Q: What does RPBE at r2SCAN's lattice give for interstitial C in β-Si3N4 (P63/m) (charge 0, Cs symmetry)?
A: The carbon–nitrogen bond distance in the defect center is 1.407 Å.